Crystal  Symmetry  Case  Theory  Result
Ga$_3$Al$_2$Bi$_3$Sb$_2$  C2, no. 5  under biaxial strain of +0.8% in the (001) plane  r²SCAN  longest Ga–neighbour distance in the first coordination sphere 2.753 Å; lattice strain perpendicular to the (001) planes -0.648 %
Pd4InGaAl4  C2/m  -2% uniaxial strain along [001]  r²SCAN  longest Ga–neighbour distance in the first coordination sphere 2.603 Å; strain averaged over the two transverse directions 0.622 %
Sc$_2$GaAlN$_4$  C2/m, no. 12  under 8 GPa pressure  r²SCAN  longest Ga–neighbour distance in the first coordination sphere 2.121 Å; relative volume change -3.191 %
Ag2Ga2GeO6  C2/m  at 6 GPa  PBEsol  longest Ga–neighbour distance in the first coordination sphere 1.990 Å; relative volume change -5.221 %